Computed values

Calculations on MoVSe4 (P-6m2) with BEEF-vdW yield a magnetic moment per atom of 0.16 μB per atom.
Calculations on NbCu3 (P4/mmm) with PET-OMAD-S (machine-learned potential) yield a bulk modulus B0 of 150 GPa.
With PBEsol, we obtain for AlB4N5 (No. 119) a static dielectric constant κ of 8.6.
With PBEsol, we obtain for Ag2HgGeTe4 (I-4) (+1.5% biaxial strain in the (001) plane) a strain energy per atom of 1.615 meV atom⁻¹ and a direction-averaged in-plane stress σip (positive for tension) of 0.560 GPa.
With LDA, we obtain for MgAl4As4Se (No. 160) a computed band gap Eg of 1.26 eV.
With rev-vdW-DF2, we obtain for Sr2CuSn3 (Cm) a ΔEf of -0.42 eV atom⁻¹.
With HSEsol, we obtain for SrRh2B2N (No. 139) an electronic density of states near the Fermi level (within about 0.2 eV) of 0.136 states/eV per atom, a shear modulus (VRH average) of 76.58 GPa, a Young's modulus E in the Hill approximation of 203.9 GPa, a second-order elastic constant C11 of 254.0 GPa, a second-order elastic constant C12 of 202.2 GPa and a second-order elastic constant C13 of 133.1 GPa.
With PET-OMAD-S (machine-learned potential), we obtain for HfZr3Pt8 (Immm) a ΔEf of -1.00 eV atom⁻¹.
Calculations on Sr2SiO4 (No. 11) with MACE-MPA-0 (machine-learned potential) yield a volume of 15.5 A^3/atom.
With PBEsol, we obtain for CsKZnSiTe4 (No. 23) a volume of 33.1 A^3/atom.
Calculations on HfSnO4 (No. 65) with WC yield a computed lowest direct band-gap energy E_dir of 2.326 eV.
With PBEsol, we obtain for Cd4SnGeO8 (No. 12) (+1.5% equibiaxial strain in (010), other strain components zero) (remark: without LO-TO splitting) a top zone-centre optical mode of 589 1/cm.
Calculations on CuCdI3 (No. 12) with vdW-DF2 (remark: doubtful) yield a harmonic mean of the directional hole effective masses of 1.422 m₀.
With MACE-MPA-0+D3(BJ) (machine-learned potential), we obtain for Zn2Cd3HgO6 (P1) a ΔEf of -1.14 eV atom⁻¹.
Calculations on ScTe (No. 129) with PBEsol yield a (ρλ)_ab of 13.34 10⁻¹⁶ Ω m² and a ρλ along the c-axis of 40.85 10⁻¹⁶ Ω m².
With PBEsol, we obtain for TaMo2Si2C5 (No. 156) a ΔEf of 0.17 eV atom⁻¹.
With r²SCAN, we obtain for LiZn2ScSe4 (No. 121) (at p = 0.5 GPa) a lowest optical phonon frequency at Γ (imaginary shown as negative) of 69.69 1/cm, a mean high-frequency relative permittivity of 5.686, a long-wavelength index of refraction (isotropic average) of 2.385 and a birefringence Δn (ne − no) of 0.065.
Calculations on Rh2ZnGe (P4/mmm) with PET-MAD-S 1.6 (machine-learned potential) yield a volume of 13.6 A^3/atom.
With WC, we obtain for CaAl2Te4 (No. 125) ((001) plane strained biaxially by -0.5%) a volume of 30.0 A^3/atom.
With PET-OMat-S (machine-learned potential), we obtain for SrPbSO6 (No. 149) (remark: without LO-TO splitting) a top zone-centre optical mode of 664 1/cm.
With r²SCAN, we obtain for PbSiGe6 (No. 82) ((001) plane strained biaxially by +3%) (remark: without LO-TO splitting) a top zone-centre optical mode of 342 1/cm.
Calculations on Sc6In2O (Fm-3m) with PET-OMAD-S (machine-learned potential) yield a polycrystalline longitudinal sound velocity of 5.341 km/s, a transverse elastic wave velocity in the polycrystal of 3.086 km/s and a ΘD (elastic) of 379.3 K.
Calculations on Ga2AlB2N5 (No. 160) with r²SCAN yield a density ρ of 4.763 g/cm^3, an average distance from each atom to its closest neighbor of 1.709 Å, an a of 2.940 Å, a c-axis lattice parameter of 36.06 Å and a mean radius of the first coordination shell around the nitrogen site of 1.793 Å.
With r²SCAN, we obtain for ScAl2N3 (I-4m2) (-0.75% uniaxial strain along [100]) a lowest optical phonon frequency at Γ (imaginary shown as negative) of 211.2 1/cm, a Tr(κL)/3 at 300 K of 99.32 W/m·K, a κL perpendicular to c at 300 K of 123.1 W/m·K and an average κL at 300 K (isotopically pure) of 99.40 W/m·K.
With LDA, we obtain for P2Se (No. 11) ((001) plane strained biaxially by -1.5%) a volume of 19.2 A^3/atom.
With SevenNet-l3i5 (machine-learned potential), we obtain for CsRbSrTe2O8 (No. 160) a volume of 20.0 A^3/atom.
Calculations on Ti4NiPd (No. 123) with HSE06 yield a ΔEf of -0.39 eV atom⁻¹.
With MS2, we obtain for InBN2 (No. 115) a computed band gap Eg of 0.94 eV.
Calculations on PbSnSSe (No. 160) ((0001) plane strained biaxially by +2.4%) with PBE0-1/3 yield a strain energy per atom of 4.603 meV atom⁻¹ and a direction-averaged in-plane stress σip (positive for tension) of 1.762 GPa.
Calculations on TiCoSi (No. 189) with rev-vdW-DF2 yield an electronic density of states near the Fermi level (within about 0.2 eV) of 0.704 states/eV per atom.
With MGGAC, we obtain for Cd2GaPN4 (Pmn21) a computed band gap Eg of 1.28 eV.
Calculations on MgGa2Se2Te2 (No. 5) with r2SCAN+D3(BJ) yield a computed band gap Eg of 2.04 eV.